Simulation summary

ωB97X-D3(BJ) predicts that gaseous Ta(tBu)F4⁻ (doublet, anion of: (tert-butyl)tetrafluorotantalum) has a zero-point energy correction of 3.484 eV.
harmonic transition-state theory on rev-vdW-DF2 gives the reaction cyclo[C(CH2CH3)(Si)CHCHCHCH]* → (EtCp)* + Si* on Si-terminated IrSi(011) (axes b < a < c) (remark: this method missed its lab check on barriers) a decadic logarithm of the forward rate coefficient in s⁻¹ at 200 °C of 8.4, a decadic logarithm of the forward rate coefficient in s⁻¹ at 300 °C of 9.3, a decadic logarithm of the forward rate coefficient in s⁻¹ at 400 °C of 9.9 and a log10 kb (s⁻¹ per site, unit coverages) at 300 °C of 7.6.
detailed balance with unit sticking on r²SCAN+rVV10//rev-vdW-DF2 predicts that AlCl₃ adsorbed on the Al-terminated θ-CuAl₂(001) surface (remark: the same calculation in rev-vdW-DF2 missed its lab check on binding energies) has a log10 of the desorption rate constant in s⁻¹ at 200 °C of -2.2, a log10 of the desorption rate constant in s⁻¹ at 300 °C of 1.0 and a log10 of the desorption rate constant in s⁻¹ at 400 °C of 3.2.
transition-state theory on ωB97M-V//r²SCAN+rVV10 gives the reaction OH* + EtSH → SEt* + H2O (surface group's replacement) on hydroxylated (101) surface of α-cristobalite SiO₂, 4.9 OH nm⁻², all single silanols (1.63 nm² cell) (remark: not checked against measurements) a log k (base 10, s⁻¹) referenced to the adsorbed state, T = 300 °C of -2.6 and a log k (base 10, s⁻¹) referenced to the adsorbed state, T = 400 °C of -0.4.
ωB97M(2)//PBE0-D3(BJ) predicts that the gas-phase reaction Se(OMe)2 + NH3 → Se(NH2)(OMe) + MeOH (remark: not checked against measurements; the barrier from the reactants' complex may be much higher) has an enthalpy of activation at 298 K (one step, relative to separated reactants) of 138.3 kJ/mol.
RPBE gives a N adatom on Ru(0001) (remark: the same calculation in r2SCAN+rVV10 missed its lab check on barriers) a ΔE_hop, easy direction of 0.850 eV.
transition-state theory on optB88-vdW//r²SCAN+rVV10 predicts that the reaction Hf(NO3)4 → Hf(NO3)3* + NO3* on Cu₂O(100) with 5.6×10¹⁴ cm⁻² bridging OH (copper native oxide model) (1.43 nm² cell, gas at 10 Pa) (remark: r2SCAN+rVV10 missed its lab check on sticking probabilities; with estimated vibrations) has a base-10 logarithm of the unimolecular rate constant from the adsorbed state in s⁻¹ at 250 °C of 0.5.
B2GP-PLYP-D3(BJ)//ωB97X-D3(BJ) gives the gas-phase dissociative electron attachment e⁻ + AlBr3(NHMe2) → AlBr2(NHMe2)⁻ + Br (remark: not checked against measurements) a reaction threshold energy from thermochemistry at 0 K of 3.16 eV.